Computed values

According to r²SCAN, Ge1 Sc2 Sn1 in P2₁/m has a reflectance (450 nm) of 45 %, a reflectance (550 nm) of 44 %, a reflectance (633 nm) of 45 % and a reflectance (650 nm) of 44 %.

At the r²SCAN level, Pt3 Rh7 in C2/m shows a reflectance (450 nm) of 77 %, a reflectance (550 nm) of 81 %, a reflectance (633 nm) of 82 % and a reflectance (650 nm) of 82 %.

At the r²SCAN level, HfGa2-type TiAl₂ shows a reflectance (450 nm) of 48 %, a reflectance (550 nm) of 54 %, a reflectance (633 nm) of 55 % and a reflectance (650 nm) of 55 %.

According to r²SCAN, B6 C3 Th2 Y1 in P6/mmm has a reflectance (450 nm) of 39 %, a reflectance (550 nm) of 41 %, a reflectance (633 nm) of 42 % and a reflectance (650 nm) of 41 %.

At the r²SCAN level, NbCoSi in Pnma shows a reflectance (450 nm) of 53 %, a reflectance (550 nm) of 55 %, a reflectance (633 nm) of 55 % and a reflectance (650 nm) of 55 %.

At the r²SCAN level, Cu1 Ga5 Pd1 in C2/c shows a reflectance (450 nm) of 72 %, a reflectance (550 nm) of 70 %, a reflectance (633 nm) of 73 % and a reflectance (650 nm) of 73 %.

According to r²SCAN, Ni9 Sc2 W1 in P4/mmm has a reflectance (450 nm) of 62 %, a reflectance (550 nm) of 64 %, a reflectance (633 nm) of 61 % and a reflectance (650 nm) of 61 %.

At the r²SCAN level, Fe1 Si1 V6 in Pm-3 shows a reflectance (450 nm) of 61 %, a reflectance (550 nm) of 63 %, a reflectance (633 nm) of 64 % and a reflectance (650 nm) of 65 %.

According to r²SCAN, Pd5 Si1 Sn1 in P4/mmm has a reflectance (450 nm) of 57 %, a reflectance (550 nm) of 61 %, a reflectance (633 nm) of 63 % and a reflectance (650 nm) of 64 %.

At the r²SCAN level, Al2 Ga7 Zn2 in C2/m shows a reflectance (450 nm) of 87 %, a reflectance (550 nm) of 86 %, a reflectance (633 nm) of 86 % and a reflectance (650 nm) of 86 %.

At the r²SCAN level, Ho1 Pt3 in Pm-3m shows a reflectance (450 nm) of 66 %, a reflectance (550 nm) of 57 %, a reflectance (633 nm) of 46 % and a reflectance (650 nm) of 45 %.

At the r²SCAN level, Au1 C1 Hf2 in R-3m shows a reflectance (450 nm) of 37 %, a reflectance (550 nm) of 47 %, a reflectance (633 nm) of 59 % and a reflectance (650 nm) of 60 %.